Computed values

rock-salt CrN in Fm-3m; optB86b-vdW (remark: in its own antiferromagnetic order); net magnetic moment: 0.00 μB per atom